DFT results

Within RPA@r²SCAN, Sr2AlTaO6 in P4/mmm (started as P4/mmm (form 2)) is found to have a total energy with respect to the P4/mmm structure (form 1) of 14.76 meV atom⁻¹.